Calculated properties

r²SCAN+rVV10 gives ZnSbO3F (space group Cm) a shear modulus of 71 GPa and a Young's modulus E of 188 GPa. r²SCAN+rVV10 gives Ga3 In2 Na5 O10 (space group No. 2) a shear modulus of 76 GPa and a Young's modulus E of 190 GPa. r2SCAN predicts that Mn1 Pd4 (space group No. 87) has a shear modulus of 53 GPa and a Young's modulus E of 144 GPa. r2SCAN predicts that Ni2Zn3Si (space group Fd-3m) has a shear modulus of 69 GPa and a Young's modulus E of 180 GPa. r2SCAN gives monoclinic RhBi2 a shear modulus of 44 GPa and a Young's modulus E of 115 GPa. r2SCAN gives Pd4 Sc3 Y4 (space group No. 36) a shear modulus of 14 GPa and a Young's modulus E of 39 GPa. r2SCAN predicts that Ir1 Ti1 (space group No. 123) has a shear modulus of 90 GPa and a Young's modulus E of 241 GPa. r2SCAN predicts that Ca7 Cu8 Mg1 N8 (space group No. 119) has a shear modulus of 53 GPa and a Young's modulus E of 135 GPa. r²SCAN+U predicts that gallium ferrite (space group No. 11) has a shear modulus of 68 GPa and a Young's modulus E of 179 GPa. r²SCAN+rVV10 predicts that Ca1 Cd1 O12 Pd2 Sn4 (space group No. 47) has a shear modulus of 69 GPa and a Young's modulus E of 185 GPa. r2SCAN predicts that cesium uranate (space group No. 139) has a shear modulus of 24 GPa and a Young's modulus E of 62 GPa. r2SCAN predicts that ZrCuGe (space group Pnma) has a shear modulus of 79 GPa and a Young's modulus E of 200 GPa.